[HSE06 hybrid DFT] Fe4Pt5 (#139): total magnetic moment per atom = 1.79 μB/atom
[DFT (PBEsol)] Ga2STe2 (Cc): hole eff. mass (directional harmonic avg.) = 0.347 m_0, modulus of rigidity (Hill average) = 18.06 GPa, E_VRH = 44.10 GPa, ν_VRH = 0.221, polycrystalline longitudinal sound velocity = 3.161 km/s, transverse elastic wave velocity in the polycrystal = 1.892 km/s